First-principles data

rev-vdW-DF2 run on S adatom on Mo(100), 1.3 S atoms/nm², most stable site finished: largest shift in a host atom's position = 0.32 Å, lattice distortion energy of the host = 0.28 eV
LAK on r2SCAN geometries run on indium zinc oxide (amorphous, 2 In per 1 Zn), O atom (bonded to 3 In and 1 Zn; 3.35 Å from the defect) at an O vacancy (charge +2; the missing O was bonded to 2 In and 1 Zn; nearest metals In at 2.4 Å, Zn at 2.6 Å, In at 2.8 Å, In at 3.0 Å and In at 3.1 Å) (remark: such values missed their lab check; a learned potential made the glass; the sign means little, as η is near 1) finished: ¹⁷O C_Q = 3.38 MHz
r2SCAN+rVV10 run on Sr and Ge co-doped wurtzite AlN (4.17% and 4.17% of cation sites, respectively), stress-free, one quasi-random Al44Sr2Ge2N48 cell, uniform polarization reversal through the layered hexagonal structure (remark: not checked against measurements) finished: ferroelectric switching barrier = 283.1 meV per formula unit, energy difference between the reversed and initial states at fixed dopant positions = 5.2 meV per formula unit, half of the polarisation reversal 2P_s along the c-axis = 132.2 μC/cm2
ωB97X-D3(BJ) run on reactant complex (RC) of the protolysis Sn(CH₃O)₃Cl(g) + CH₃OH(g) → Sn(CH₃O)₄(g) + HCl(g), singlet finished: entropy minus the summed entropies of the isolated reactants, all at 1 bar and 298 K = -161.2 J/(mol K), Hirshfeld fragment charge (first reactant) = -0.21 e
DFT-LDA run on single layer of SnS-type SnSiSeTe with Si and Te in the upper sublayer and Sn and Se in the lower sublayer, in a form with the polar displacement along the diagonal, on its own relaxed lattice (remark: not checked against measurements; the gap closes, so it's sensitive to the k-mesh) finished: energy difference ΔE relative to the polar phase = 2.83 meV per 4-atom cell
LDA on r2SCAN+rVV10 geometries run on a shorted capacitor of wurtzite AlN (0001) between Ru(0001) electrodes, 8 cation planes thick, hcp Ru strained to fit the film, abrupt single-domain model, with 1/3 H added for each outermost cation at its top interface, at the top electrode (remark: the same calculation in r2SCAN+rVV10 missed its lab check; sensitive to the k-mesh; includes any change in the interface's bonding) finished: n-type SBH difference between polarization states (away from minus toward the electrode) = -0.04 eV
r²SCAN run on beta-gallia, P dopant on an O site, on the O site with 3 Ga neighbours at a mean 1.91 Å, net spin 1 μB at charge +2 and 0 μB at charge +1, in a metastable form at charge +1 (remark: one charge is never the lowest (negative U); such energies were too low in their lab check) finished: vertical luminescence energy for conduction-band electron capture, initial defect charge +2 = 0.59 eV, vertical photoionization energy for electron emission from charge state +1 = 2.72 eV
PBEsol ΔSCF on r2SCAN+rVV10 geometries run on clean Pt(111) surface, surface Pt atom (bonded to 9 Pt, and to C of the adsorbate; 0.2 Å above the adsorbate-free surface's top heavy atom) beside the adsorbed product of the step InMe3 → InMe2* + Me*, coverage 0.94 per nm² (remark: its lab check passed, but had no case like this; the program warned about the relaxation's electronic state; the product may have lower forms) finished: binding energy of the Pt 4f7/2 photoemission line (zero at the Fermi level, calibrated using one measured line) = 71.41 eV, ΔBE(Pt 4f7/2) vs. the substrate peak = 0.35 eV
r²SCAN run on Nb4N3 (space group I4/mmm), Cl trapped at a vacancy of N, the lowest of the inequivalent N sites, Cl next to 6 Nb and 8 N (remark: not checked against measurements; includes the vacancy's move to another kind of site) finished: interstitial Cl–vacancy binding energy without zero-point correction (positive = attractive) = 0.83 eV, E_bind(Cl_i–vacancy) incl. ZPE (attraction positive) = 0.83 eV
r2SCAN+rVV10 run on Nb(110) clean surface, reaction SiH2Cl2 → SiH2Cl* + Cl* (dissociative adsorption), 1.23 nm² cell (remark: not checked against measurements) finished: product energy referenced to the separated reactants, at the energetically preferred site found = -3.97 eV
HSE06 on r2SCAN geometries run on interstitial Ta atom in amorphous hydrogenated silicon carbonitride, a-SiCN:H, containing 39 at.% H, mean over cells' lowest sites (remark: not checked against measurements; the glass is a bond-switching model) finished: E(1+/2+) - E_VBM = 0.77 eV, E(0/1+) - E_VBM = 2.49 eV
DD-PBE0 on HSE06 geometries run on baddeleyite (zirconium oxide), O interstitial paired with a Hf dopant on a Zr site, charge -1, spin 1/2, about C1 symmetry, nucleus: Zr with 8 O at 2.07 to 2.36 Å, 2.21 Å from the atom with the most spin (remark: this charge is never the stable one; the isotropic part is numerically unsure by about 3 MHz; the isotropic part lacks core polarization) finished: isotropic hyperfine parameter a for zirconium-91 = 11.8 MHz
PBEsol on HSE06 geometries run on monoclinic hafnium dioxide, W dopant on a Hf site paired with a Ba dopant on a Hf site, charge +1, spin 1/2, about C1 symmetry, nucleus: Hf with 7 O at 2.00 to 2.79 Å, 2.79 Å from the atom with the most spin (remark: a lower, rearranged state exists) finished: net spin within the atom's Voronoi cell = -0.005 electrons
r²SCAN run on indium zinc oxide (amorphous, 5 In per 1 Zn), In atom (bonded to 5 O; to 4 O without the defect; 2.58 Å from the defect) at interstitial H (charge -1; as a hydroxyl; nearest metals Zn at 2.5 Å, In at 2.6 Å, In at 2.9 Å, In at 2.9 Å and In at 3.0 Å) (remark: not checked against measurements; a learned potential made the glass; it may ionize in a larger cell; metals trap two of the electrons, and in HSE06 such forms are almost never as stable as charge +1; without the cell's charged background, about 0.2 eV higher per unit of positive charge; with the core hole its sign may differ) finished: In 1s binding energy shift without final-state effects, relative to the In average in the defect-free film = 0.14 eV, initial-state contribution to the In 1s binding energy shift, referenced to the same atom with no defect present = -0.51 eV
harmonic transition-state theory on RPBE//rev-vdW-DF2 run on decomposition Al(CH₃CH(CH₂)CH₃)3(a) → Al(CH₃CH(CH₂)CH₃)2(a) + CH₃CH(CH₂)CH₃(a) on pre-covered Al/Sc-terminated Al₃Sc(111), 6.9 Br nm⁻², 2.03 nm² cell (remark: may be too fast, as any rise to the separated fragments isn't counted) finished: log10 of the reactive sticking coefficient at 300 °C, neglecting site blocking by the layer = -27.5
r²SCAN run on theta-TaN (space group P-6m2), P migration by the vacancy mechanism, path: the lowest for long-range travel within one plane, on N's site, paired with a vacancy of N (remark: a rival form or path lies close; a doubtful electronic state; not checked against measurements) finished: minimum eigenvalue of ΔP_ij = P_ij(saddle) − ⟨P_ij(ground state)⟩, averaged over orientations, P being the elastic dipole tensor (positive for expansion) = -1.1 eV, ΔP_2 (ΔP_1 ≤ ΔP_2 ≤ ΔP_3), principal values of the saddle-point elastic dipole minus the orientation-averaged ground-state dipole, positive = expansive = -0.4 eV, max. principal value of the migration dipole tensor, transition state minus orientational average of the ground state (> 0 for expansion) = 11.2 eV
r2SCAN+rVV10 run on bare Pd(111), C atom (bonded to 3 H and Si; one of 3 alike) of intact adsorbed SiMe3(NMe2), coverage 0.95 per nm² finished: min. C-H bond distance = 1.09 Å, C-H bond length (max) = 1.11 Å, d(C–Si) = 1.86 Å, z coordinate relative to the highest non-hydrogen atom of the slab without adsorbate = 2.9 Å
HSE run on gallium(III) nitride (GaN), Zn dopant on a Ga site paired with a Zn dopant on a Ga site, charge 0, spin 1, about Cs symmetry, nucleus: Ga with 4 N at 1.92 to 1.95 Å, 3.7 Å from the atom with the most spin, mean of 2 alike (remark: probably depends on the cell's size; the isotropic part lacks core polarization) finished: ⁶⁹Ga principal hyperfine coupling constant (smallest in magnitude) = -23.1 MHz, intermediate-magnitude principal value of the ⁶⁹Ga hyperfine tensor = -24.4 MHz, principal value of A(⁶⁹Ga) with the greatest magnitude = -25.2 MHz
CCSD(T)//ωB97X-D3(BJ) run on gas-phase DI process e⁻ + MoF₅(SH) → 2e⁻ + MoF₅⁺ + SH (remark: not checked against measurements; some of this molecule's thresholds have a large triples correction) finished: thermochemical reaction threshold ΔE(0 K) = 11.42 eV
r2SCAN ΔSCF on HSE06 geometries run on 4H-SiC(0001) with an overlayer of Al₂O₃, O atom (bonded to 4 Al at 1.86 to 2.18 Å; 4.3 Å from the defect's centre; 3.1 Å into the amorphous Al2O3 from the interface at the Si face (0001) of 4H-SiC) at an O vacancy (charge 0; 5.3 Å into the amorphous Al2O3 from the interface at the C face (000-1) of 4H-SiC) in a stack (remark: atoms' shifts narrowly missed their lab check; one small model of the interface) finished: O 1s binding energy shift with respect to the same atom without the defect = 0.96 eV
r2SCAN molecular dynamics run on amorphous SiO₂ with free surface OH in reconstructed form, with HF added at 5.5 per nm², recoil ejection of H from the surface, kick along the outward normal to the H atom and not to its ligands, which has 1 H-F bond to the surface or its ligands and lies 2.42 Å below the highest atom, 1.45 nm² cell at 0 K, one trajectory after a recoil of 6.378 eV (remark: a learned potential made the glass) finished: potential energy gained by the system at time 35.71 fs = 5.92 eV
ωB97X-D3(BJ) run on reactant complex of the gas-phase oxidative addition IrCp + NH3 → IrH(NH2)Cp, triplet finished: entropy minus the summed entropies of the isolated reactants, all at 1 bar and 298 K = -145.8 J/(mol K), Hirshfeld fragment charge (first reactant) = -0.27 e, α minus β electron population on the first reactant's atoms = 1.92
GGA-PBEsol run on polar orthorhombic (Pca21) HfO2 with Mg on 3.12% of the cation sites and compensating vacancies on 1.56% of the O sites, (001) film at +2% biaxial strain, one quasi-random Hf31MgO63 cell, uniform polarization reversal with the polar and spacer layers swapping roles (remark: the same calculation in r2SCAN+rVV10 missed its lab check; real films switch at far lower fields) finished: intrinsic E_c from the steepest slope of the path (forward) = 36.4 MV/cm, intrinsic switching field from the maximum slope of the energy path, backward = 27.1 MV/cm
DD-r2SCAN run on gallium(III) antimonide (GaSb), vacant Sb site, in its lowest form at each charge (remark: not checked against measurements) finished: relaxation volume in charge state +1 with the Fermi level at the valence band maximum = -11.3 Å3, relaxation volume of the defect with charge +1, electron chemical potential at the CBM = 11.9 Å3, minimum dE_f/dε over defect orientations for biaxial tensile strain in the (001) plane, q = +1, E_F at the VBM = 16 meV/%, maximum dE_f/dε over defect orientations for biaxial tensile strain in the (001) plane, q = +1, E_F at the VBM = 102 meV/%, strain derivative of the defect formation energy for uniaxial stress along [110] (tensile strain positive), charge state +1, E_F at the VBM, minimum over defect orientations = -10 meV/%, maximum strain derivative of the defect formation energy over orientations, uniaxial tension along [110], charge state +1, Fermi level at the VBM = 109 meV/%
r²SCAN run on IrSi (space group Pnma), Nb on Ir's site (remark: not checked against measurements) finished: heat of solution of niobium (references: bulk Nb and bulk Ir) = 0.85 eV
rev-vdW-DF2 run on HfH(NH₂)* fragmentation step giving HfH* + NH₂* on a HfN(100) slab with an Hf/N mixed termination finished: Hf-N separation at the saddle point for the dissociating bond = 3.14 Å, rigid-slab imaginary frequency at the first-order saddle point, given as a positive number = 148 cm^-1, net atomic Bader charges summed over the adsorbate in the transition state = -0.62 e, ZPE correction to the forward barrier = 0.00 eV
harmonic transition-state theory on rev-vdW-DF2 run on the reaction SiH4* → SiH3* + H* on Si-terminated MnP-type RhSi(011) (axes b < a < c) precovered with 15.2 Si per nm², 1.58 nm² cell (remark: this method missed its lab check on clean surfaces' barriers) finished: log10 k_f(200 °C) in s⁻¹ = 4.1, log10 k_f(300 °C) in s⁻¹ = 5.3, log10 k_f(400 °C) in s⁻¹ = 6.1, 300 °C reverse rate constant per site at unit coverages, log10(k/s⁻¹) = -1.7, log10 of the reactive uptake coefficient per gas-surface collision at T = 300 °C = -6.0
harmonic transition-state theory on RPBE//rev-vdW-DF2 run on reaction Ti(CH3CH(CH3)O)4* → Ti(CH3CH(CH2)O)(CH3CH(CH3)O)3* + H* on Si/Ti-terminated Ti5Si3(0001) (remark: the program warned about an electronic state) finished: log10 k_f(200 °C) in s⁻¹ = 0.4, log10 k_f(300 °C) in s⁻¹ = 2.5, log10 k_f(400 °C) in s⁻¹ = 4.0, 300 °C reverse rate constant per site at unit coverages, log10(k/s⁻¹) = -2.7, log10 of the reactive uptake coefficient per gas-surface collision at T = 300 °C = -12.5
r2SCAN+rVV10 run on β-Si3N4(0001) with 6.0 NH2 and 6.0 NH per nm², band of the rock of NH2 bonded to Hf and Si (mixed with the twist of NH2 bonded to Hf and Si; one mode per cell) at the reacting site after the step N-H* + HfI4 → N-HfI3* + HI, 1.5 nm² cell (remark: not checked against measurements; the product may have lower forms; less sure, as it couples to atoms that were held) finished: infrared intensity per cell for polarization perpendicular to the surface = 4.7 km/mol
r²SCAN run on Hf₀.₅Zr₀.₅O₂:(Ba,Nb) in the polar Pca2₁ phase, on 6.25% and 12.5% of cation sites respectively, stress-free, one quasi-random Hf13Zr13Nb4Ba2O64 cell, single domain, axis 1 the long one and 3 along the polarization as counted from fluorite (remark: not checked against measurements) finished: piezoelectric tensor component e33 = -1.61 C/m2, piezoelectric tensor component e31 = -2.97 C/m2, piezoelectric tensor component e32 = -2.46 C/m2, piezoelectric tensor component e15 = -0.43 C/m2, piezoelectric tensor component e24 = 0.60 C/m2
PBEsol (partly with r2SCAN force constants) + T-matrix and Boltzmann transport run on indium(III) arsenide (InAs), Bi dopant on an As site, neutral (remark: the same calculation in r2SCAN missed its lab check; the host's gap nearly or wholly closes in this functional) finished: defect concentration for a 10% reduction in lattice thermal conductivity at 300 K = 6.1e+18 cm⁻³, defect concentration for a 50% reduction in lattice thermal conductivity at 300 K = 1.7e+20 cm⁻³
HSE run on rutile germanium oxide (space group P4₂/mnm), As dopant on a Ge site, charge 0, spin 1/2, about D2h symmetry, nucleus: As with 6 O at 1.93 to 1.96 Å, part of the defect and with the most spin (remark: this charge is never the stable one; the isotropic part lacks core polarization; in a test radical the isotropic part was over 25% off the all-electron value) finished: isotropic part of the ⁷⁵As hyperfine interaction = 8240 MHz, ⁷⁵As dipolar hyperfine coupling A_dip (A∥ = A_iso + 2A_dip) = -3.47 MHz